{"formula": "BiSbS3", "sg": "R3m", "xc": "LDA", "Hill shear modulus [GPa]": 32.22, "Hill-averaged Young's modulus [GPa]": 79.84, "elastic tensor component C11 [GPa]": 111.8, "elastic tensor component C12 [GPa]": 31.27, "elastic tensor component C13 [GPa]": 32.86, "elastic tensor component C33 [GPa]": 60.19}
{"formula": "Hf2S3Se", "sg": "P3m1", "xc": "optB88-vdW", "cell volume per atom [Å3/atom]": 23.1}